Calculated properties

formula, symmetry, observed, theory, remark, result
Cs2Hf15Al3Bi6, P-3m1, -, r2SCAN+rVV10, -, weighted surface energy γ̄ (Wulff shape) 0.40 J m-2; Wulff area fraction of the main facet family 79 %; flatness of the minimum-surface-energy crystal shape 7.4; crystal elongation from the Wulff construction 1; degree of sphericity of the equilibrium crystal habit 0.51; ΔEf (5 nm particle) -0.153 eV atom⁻¹
HfCd (0001), P-3m1, -, r2SCAN meta-GGA, -, surface energy 1.0 J m-2
Pr3Tb3Al2Br6, Fmmm, -, vdW-DF2, -, volume 33 Å^3/atom
BiSb, R3m, -, r2SCAN+D4, -, net spin moment 0.0 Bohr magnetons per atom
NaCa2LaFe2O6(TeO3), P2_1, -, r2SCAN meta-GGA, -, "maximum local magnetic moment 3.71 μB; Js 0.00 T; lowest energy among non-FM spin configurations, referenced to FM -277 meV per magnetic atom"
ordered K0.5Na0.5NbO3, P4mm, "K0.5Na0.5NbO3 (alloy, Amm2): density = 4.46 g/cm³ (ceramic, hot pressed, 98.9% dense)", HSE06 hybrid DFT, -, calculated min. direct gap 3.05 eV; calculated Eg (with SOC) 3.03 eV; D_calc 4.52 g/cm³; formation energy ΔEcp relative to the most competing phases 17 meV atom⁻¹
ordered HgAl2Sn0.5Si0.5As4, C2, -, r2SCAN+rVV10, -, D_calc 5.40 g/cm³; formation energy ΔEcp relative to the most competing phases 29 meV atom⁻¹; cohesive energy Ec 3.38 eV atom⁻¹
KZn(NH2)2F, Cmcm, -, HSE06 hybrid DFT, -, calculated min. direct gap 3.95 eV; D_calc 2.11 g/cm³; formation energy ΔEcp relative to the most competing phases 184 meV atom⁻¹
Sc3Zr6C8, R3, -, r2SCAN meta-GGA, -, bulk modulus 173 GPa
ordered Mg0.8Zn0.2O (3 1 0), I4/m, -, r2SCAN+rVV10, -, surface energy 1.2 J m-2
Ir10BeZn9, Cm, -, r2SCAN meta-GGA, -, ΔEf -0.2 eV atom⁻¹
MgNi2, P63/mmc, -, r2SCAN meta-GGA, the magnetic order is undecided, "maximum local magnetic moment 0.52 μB; Js 0.22 T; magnitude of the spin polarisation of the Fermi-level density of states 57 %; lowest energy among non-FM spin configurations, referenced to FM 2 meV per magnetic atom"